DFT results

Formula; Space group; Method; Remark; Energy of mixing from Y4Te3S4 and Y4Te3Se4 in the C2/m structure [meV/atom]
Y₄Te₃Se₃S; No. 5; MACE-MPA-0 (machine-learned potential); doubtful: the cell and its end members may not have kept one structure; 8.410
Y4Te3Se2S2; C2; r2SCAN+D3(BJ)-ATM; doubtful: it includes the strain energy of another functional's geometry; 12.60